According to HSE06+SOC, the interface of Zn0.5625Mg0.4375S0.6875Se0.3125 with Sn0.125Ge0.875 (substrate: In0.5Al0.5P(110)) (remark: this method failed a lab check: barrier for electrons) has a CBM of Sn0.125Ge0.875 relative to Zn0.5625Mg0.4375S0.6875Se0.3125 of -0.282 eV. According to r2SCAN+rVV10, the orthorhombic ScSi(010)/rhombohedral CuAlO2(01-12) interface has a minimum interfacial distance of 2.06 Å and an interface dipole potential of -0.842 eV. According to r2SCAN+rVV10, the rhombohedral InGaZnO4(11-20)/trirutile ZnSb2O6(101) interface has a separation work of 1.33 J/m², a minimum interfacial distance of 1.78 Å and an interface dipole potential of -0.852 eV. At the r2SCAN+rVV10 with HSE06 band edges level, Fm-3m Al(111) on P-3m1 SrMg2As2(10-11) (remark: this method failed a lab check: a barrier's change between two metals on one substrate) shows an E_c − E_F at the interface of 0.841 eV and an E_F − E_v at the interface of 1.02 eV.